Calculated properties

crystal, system, theory, remark, result
gaseous Ni(dmamp)2, name: bis(1-dimethylamino-2-methyl-2-propoxo)nickel, G0W0@ωB97X-D3(BJ)//ωB97X-D3(BJ), not checked against measurements, "binding energy of occupied level 31, counted from the highest, with levels of like energy grouped 28.3 eV; binding energy of occupied level 32, counted from the highest, with levels of like energy grouped 29.1 eV; binding energy of occupied level 33, counted from the highest, with levels of like energy grouped 29.3 eV"
interstitial O in amorphous In2O3, -, HSE06 (relaxed in HSE06), a learned potential made the glass; not checked against measurements; it may sooner change its charge at most sites; a lower hop is often missed, "standard deviation over sites of the lowest single-hop barrier (charge 0, the O-O bond passes to another pair of O) 0.18 eV"